compound, symmetry, case, functional, remark, result
wurtzite AlN, -, "C_N center, charge +2, spin 1/2, about Cs symmetry, nucleus: Al with 3 N at 1.81 Å and 1 C at 2.00 Å, 2.0 Å from the atom with the most spin", r2SCAN on HSE06 geometries, this charge is never the stable one; the ground state is unsure, quadrupole coupling constant CQ(²⁷Al) 17.7 MHz; net unpaired spin inside the atomic Voronoi polyhedron -0.004 electrons
theta-Al2O3, C2/m, "vacancy of Al, charge +1, spin 1, on the Al site with 4 O at a mean 1.77 Å, about C1 symmetry, nucleus: Al with 5 O at 1.79 to 1.95 Å, part of the defect, 3.49 Å from the atom with the most spin", HSE06, the state is in doubt, quadrupole coupling constant CQ(²⁷Al) -8.86 MHz; EFG asymmetry parameter η 0.59; net unpaired spin inside the atomic Voronoi polyhedron -0.002 electrons; PAW-sphere p spin population of the atom -0.001 electrons